| Compound | Symmetry | System | Functional | Remark | Result |
|---|---|---|---|---|---|
| GeSnO4 | Cmmm | - | PBE | - | lattice parameter a 6.524 Å; cell length b 6.637 Å; lattice constant c 3.077 Å; volumetric mass density 6.365 g/cc; average nearest-neighbor distance ⟨d_NN⟩ 1.952 Å; shortest interatomic distance 1.914 Å |
| TiTa2NbO8(010) surface | Imm2 | d_slab = 10.3 Å | HSE03 | doubtful: this k-mesh is coarse for a metal | work function Φ 3.6 eV |
| rutile ZnF2 | P42/mnm | (110) surface, 13.6 Å film | PBE | - | VBM depth below vacuum 8.3 eV |
| ZnSnSb2 (zinc tin antimonide) | I-42d | (110) surface, d_slab = 8.9 Å | optB88-vdW | - | EA 4.5 eV |